{"formula": "thermal atomic layer deposition of Rh on Rh(111) using RhH(PF3)4, O2 and NH3, pulsed in that order", "case": "doses: 10 Pa for 2 s then 100 Pa for 10 s then 100 Pa for 10 s, with 5 s purges", "xc": "a mean-field microkinetic model on rev-vdW-DF2 (worse than guessing on published processes)", "remark": "this model missed its lab check; no growth of Rh; that may be false, as this functional puts deposition too far uphill; the precursor alone deposits more if its residues can form a compound", "net GPC (Rh, 400 °C) [atoms/nm²]": 0.11}
{"formula": "RhSi thermal ALD with sequential RhCp(CO)2 and SiH4 pulses on Si-terminated RhSi(011) (MnP-type cell with b < a < c)", "case": "doses: 10 Pa for 2 s then 100 Pa for 10 s, with 5 s purges", "xc": "a mean-field microkinetic model on r2SCAN+rVV10//rev-vdW-DF2 (worse than guessing on published processes)", "remark": "this model missed its lab check; the model has no sink for the precursor's carbon, so any that stays limits growth; self-limited growth, with solid SiC favoured", "net GPC (Rh, 300 °C) [atoms/nm²]": 0.17, "net GPC (Si, 300 °C) [atoms/nm²]": 0.23}